First-principles data

Crystal & Space group & Case & Theory & Strain-induced change in total energy [meV/atom] & Mean biaxial stress (tension positive) [GPa] \\
\hline
Rb2Ag2HfTe4 & C2/m, No. 12 & biaxially strained by +1% in the (001) plane & SOGGA & 1.135 & 0.619 \\